Calculated properties

crystal, space group, theory, net moment [μB/atom]
VCu7, Fm-3m, HISS, 0.4
Dy2Ge2La2O, I4/mmm, PBEsol, 1.2